[r2SCAN, for its lowest face] CsFeC₂O₆ in R3̄, No. 148: γ_s = 0.31 J/m2, ionisation energy (IE) for this crystal face = 6.08 eV
[r2SCAN meta-GGA] AuRhO2 in R-3m: heat of formation = -0.66 eV atom⁻¹
[DFT (PBE)] 1:2 ordered perovskite barium magnesium tantalum oxide: heat of formation = -3.01 eV atom⁻¹
[r2SCAN meta-GGA] Ir₂EuB in Fd3̄m, No. 227: maximum local moment m_max = 6.57 μB, magnetic polarization J = 1.09 T, abs((N_↑ − N_↓)/(N_↑ + N_↓)) at E_F = 32 %, FM stabilisation energy against the most favourable competing order = 4 meV per magnetic atom
[r2SCAN meta-GGA] NbAgRb₂S₄ in Fddd, No. 70: calculated band gap = 2.48 eV
[HSE06 hybrid DFT] Cd₂HgF₆ in I4/mmm, No. 139: calculated band gap = 3.98 eV
[r2SCAN meta-GGA] Ni₂CaSi₂ in I4/mmm, No. 139: bulk modulus B = 114 GPa
[r2SCAN meta-GGA] Fe₂YAsN in Cmcm, No. 63: calculated band gap = 0.00 eV
[r2SCAN+rVV10] IrZrTe in P4/nmm, No. 129: net magnetic moment μ = 0.00 μB per atom
[r2SCAN meta-GGA] InW₉ in P4/mmm, No. 123: bulk modulus B = 262 GPa
[r2SCAN+rVV10] LuRbCl₄ in Pbcn, No. 60: calculated band gap = 5.84 eV
[r2SCAN meta-GGA] PbCuAsO₅H in Pnma, No. 62: net magnetic moment μ = 0.11 μB per atom
[DFT (PBE)] NbTiO₂ in R3̄m, No. 166: atomic volume = 12.0 Å³ per atom
[r2SCAN meta-GGA] Ca₃CO₁₄S₃ in C222, No. 21: mass per unit volume = 2.77 g/cm³, energy relative to the most stable decomposition products = 24 meV/atom, cohesive energy = 5.20 eV atom⁻¹
[DFT (PBE)] Ir₃ScB₂ in P6/mmm, No. 191: shear modulus μ = 132 GPa, Young's modulus = 338 GPa
[HSE06 hybrid DFT] La2PtN2 in I4/mmm: net magnetic moment μ = 0.00 μB per atom
[r2SCAN+U] ThNiBa₂O₆ in Fm3̄m, No. 225: heat of formation = -2.73 eV atom⁻¹
[DFT (PBE)] BC₅ in P3m1, No. 156: atomic volume = 6.0 Å³ per atom
[DFT (PBE)] Cs2PdBi2 in P4/mmm: mass per unit volume = 5.53 g/cm³, energy relative to the most stable decomposition products = 119 meV/atom, cohesive energy = 2.33 eV atom⁻¹, DOS(E_F) = 0.64 per eV per atom
[r2SCAN meta-GGA] Ag₂NaF₆ in P1, No. 1: mass per unit volume = 4.23 g/cm³, energy relative to the most stable decomposition products = 77 meV/atom, cohesive energy = 2.97 eV atom⁻¹, DOS(E_F) = 0.21 per eV per atom
[HSE06 hybrid DFT] Li2CeF6 in P-31m: calculated band gap = 5.11 eV
[DFT (PBEsol)] Sr2Rh3 in Cmce: atomic volume = 21.8 Å³ per atom
[HSE06 hybrid DFT] sodium trifluoroberyllate in Pbcm, No. 57: calculated minimum direct band gap = 9.48 eV
[r2SCAN meta-GGA] rock-salt scandium monoarsenide in Fm3̄m, No. 225: mass per unit volume = 4.85 g/cm³, energy relative to the most stable decomposition products = -408 meV/atom, cohesive energy = 5.04 eV atom⁻¹, DOS(E_F) = 0.11 per eV per atom [measured: cohesive energy 945 kJ/mol, or 4.9 eV per atom (heats of formation)]
[r2SCAN+D4] P₄TeS₄ in P1, No. 1: atomic volume = 27.1 Å³ per atom
[r2SCAN+rVV10] sodium metathioantimonite in P2₁/c, No. 14: net magnetic moment μ = 0.00 μB per atom
[r2SCAN+rVV10] indium sesquiselenide in P3̄m1, No. 164: net magnetic moment μ = 0.00 μB per atom
[the RPA on formation and cohesion (on PBE's orbitals)] Li3N-type trisodium nitride: RPA atomization energy per atom = 1.76 eV atom⁻¹, energy of formation from the elements within the RPA = 0.21 eV atom⁻¹
[r2SCAN meta-GGA] U₅ON₄ in P1̄, No. 2: atomic volume = 14.7 Å³ per atom
[r2SCAN+rVV10] NaZnP in P4/nmm (remark: without LO-TO splitting): maximum zone-center phonon frequency (no LO-TO splitting) = 305 1/cm
[spin-polarised G0W0@r2SCAN (with PBEsol+U's spin-orbit coupling added)] MnHfB₂O₆ in R3̄, No. 148, start: r²SCAN: r2SCAN+G0W0 band gap with SOC = 6.34 eV, conduction band edge spin splitting (r2SCAN+G0W0 with SOC) = 0.00 eV, spin-orbit-corrected offset of the lowest empty d level above E_C in single-shot GW starting from r2SCAN = 0.00 eV
[r2SCAN meta-GGA] palladium(IV) oxide in P4₂/mnm, No. 136: atomic volume = 10.7 Å³ per atom